{"compound": "Bi2S4Sn", "space_group": "Pnma", "system": "gap: own, wavelength: 365, period: 100, width: 30, height: 150", "method": "Meep, on r2SCAN with the gap of VASP's r2SCAN", "ER of the wire-grid polarizer (WGP) at 365 nm [dB]": 49.1, "TM transmittance of the wire-grid polarizer at 365 nm [%]": 60}